a-InGaZnO4 (6.9 OH/nm²), band of the Ga-O stretch of OH bonded to Ga (the higher in wavenumber of 2 such; one mode per cell) at the reacting site before the step O-H* + MoO2Cl2 → O-MoO2Cl* + HCl, in-plane cell area of 1.2 nm² / PBEsol (remark: one small patch, and a learned potential made the glass) / mean length of the stretching bonds 1.785 Å
α-cristobalite SiO2(101) with 2.4 OSiMe3 and 2.4 OH per nm², band of the antisymmetric Si-C stretch of CH3 bonded to Si (mixed with the rock of CH3 bonded to Si; 3 modes per cell), 1.6 nm² cell / rev-vdW-DF2 (remark: one of several forms of this termination) / mean length of the stretching bonds 1.871 Å
β-Si3N4(10-10) with 4.5 NH2 and 4.5 NH per nm², band of the Si-N stretch of NH bonded to Hf and Si (mixed with the Si-N stretch of NH2 bonded to Si; one mode per cell) at the reacting site after the step N-H* + HfCl4 → N-HfCl3* + HCl, 1.3 nm² cell / PBEsol (remark: the product may have lower forms) / mean length of the stretching bonds 1.716 Å
otherwise hydrogen-covered silicon (110) face, band of the Si-Si stretch of SiH3 bonded to Si (mixed with the motion of the slab's own bonds; one mode per cell) at the reacting site after the step SiH3CH3(g) → SiH3* + CH3* (at two bonded surface atoms (bare Si and bare Si)), in-plane cell area of 1.3 nm² / PBEsol (remark: the product may have lower forms) / mean length of the stretching bonds 2.354 Å